Computed values

Calculations on rhombohedral InGaZnO4 (R3m) with Ti substituting for 25% of the Zn (3.1×10²¹ dopants per cm³) (Ga/Zn layer-ordered crystal, periodic neutral dopants, pristine r2SCAN cell, no SOC) with r2SCAN (remark: not checked against measurements; dopant states pin the Fermi level, so the carrier count is an estimate; the valence band edge is ill-defined) yield a shift on doping of the fourth-lowest level into which the valence band edge splits (majority spin) of -0.445 eV, a spectral weight of the fourth-lowest level into which the valence band edge splits (majority spin) of 37 %, a shift on doping of the fifth-lowest level into which the valence band edge splits (majority spin) of 5.134 eV and a spectral weight of the fifth-lowest level into which the valence band edge splits (majority spin) of 19 %.